formula & symmetry & case & method & result & expt. \\
\hline
thallium antimony disulfide & P4122 & - & HSE06 & formation energy -0.34 eV/atom & - \\
ZrInS2 & P-3m1 & - & r2SCAN, from the optical spectrum & intraband plasma frequency 3.98 eV & - \\
ThPt2Ge2 & P4/nmm & - & r2SCAN & magnetic moment 0.00 μ_B/atom & - \\
SiCH2Br2 & Ima2 & - & r2SCAN+rVV10 & ΔE vs. competing phases 13 meV per atom & - \\
antiperovskite rubidium auride oxide & - & - & r2SCAN+rVV10 & calculated E_g^dir 0.28 eV & - \\
Li2WO6Te & P3 & - & r2SCAN+rVV10 & magnetic moment 0.00 μ_B/atom & - \\
Pb2K2O3 & I213 & temperature: 300 & Boltzmann equation in PET-MAD, on a structure that the potential relaxed and DFT didn't & coherence fraction κ_C/κ_L at room temperature (MLIP, BTE) 27 %; τ_4ph⁻¹/τ_tot⁻¹ for heat-carrying phonons at room temperature (machine-learned potential, Boltzmann equation) 16 %; mean free path above which phonons carry half of the heat at room temperature (Boltzmann transport, machine-learned potential) 15.6 nm & - \\
Ti3ZrC2F4 & Pm & - & r2SCAN+rVV10 & magnetic moment 0.00 μ_B/atom & - \\
gamma-gallium monoselenide & R3m & - & r2SCAN+D4 & formation energy -0.68 eV/atom & GaSe (phase not stated): formation enthalpy = -161.2 kJ/mol, or -0.8354 eV/atom \\
TlCu2S2 & I4/mmm & - & r2SCAN & current spin polarization (I_maj − I_min)/(I_maj + I_min) 0.0 % & - \\
Cs2Br5Cl & P21/m & - & r2SCAN+rVV10 & formation energy -1.17 eV/atom & - \\
zinc orthosilicate & R-3 & - & HSE06 & calculated bandgap 4.84 eV & band gap = 5.4 eV (willemite) \\
AlBeRe2Si2 & Amm2 & - & r2SCAN & formation energy -0.32 eV/atom & - \\
GaSr3N3 & P63/m & - & r2SCAN & formation energy -0.81 eV/atom & - \\
MoTa2Ti & Fm-3m & - & r2SCAN+rVV10 & largest atomic magnetic moment 0.70 μB; μ_0M 0.00 T; magnitude of the spin polarisation P at the Fermi energy 0.0 %; energy of the lowest non-ferromagnetic order relative to the ferromagnetic state -11.4 meV per magnetic atom & - \\
MgY2CBr4 & P-3m1 & - & r2SCAN+rVV10 & calculated bandgap 1.20 eV & - \\
Sr3H3I2Br & Cmme & - & r2SCAN+rVV10 & B_0 22 GPa & - \\
Ir3Si & I4/mcm & - & r2SCAN & V/N 13.7 Å³/atom & - \\
Bi2GeSe4 & R3m & - & r2SCAN+rVV10 & ρ 7.01 g/cm3; ΔE vs. competing phases 47 meV per atom; crystal binding energy relative to isolated atoms 3.19 eV/atom & - \\
PdNaH2 & P4/mmm & - & PBEsol & calculated bandgap 0.00 eV & - \\
ZnNiAs & F-43m & - & r2SCAN & r2SCAN square-wire resistivity ρ (w = 8 nm, T = 300 K) 27.8 μΩ·cm & - \\
ThSi2-type BaGe2 & I41/amd & - & r2SCAN & planar-surface α_s 50 %; LSPR quality factor −ε′/ε″ (λ = 633 nm) 0.22; reflectivity at 633 nm 44 %; visible light transmission (VLT) at 10 nm film thickness 45 %; reflectance contrast between polarisations at 633 nm 23 points; intermediate-to-maximum principal plasma frequency ratio 1 & - \\
thorium titanate & P-31m & - & r2SCAN+rVV10 & magnetic moment 0.00 μ_B/atom & - \\
Lu2SbHO2 & Fmm2 & - & r2SCAN+D3 & magnetic moment 0.00 μ_B/atom & - \\